B3LYP-D4/C-PCM gives the third transition state in the aqueous cleavage of the Si-O bond of Si(OH)-O at a corner of the prism Si6O9, on the edge between its two triangles, whose other corners bear H (a cluster model of SiO2) by acid hydrolysis with H3O⁺ (3 further explicit waters, etchant at 1 mol/L, associative path; at this point: Si-O breaks and H transfer) a r(Si–O_leaving) of 2.267 Å and a magnitude of the imaginary vibrational frequency of 115 cm-1. B3LYP-D4/C-PCM gives the second intermediate in the aqueous cleavage of the Si-O bond of Si(OH)3-OSi(OH)3 (a cluster model of SiO2) by water (2 further explicit waters, in pure water, associative path; at this point: adduct) a r(Si–O_leaving) of 1.765 Å.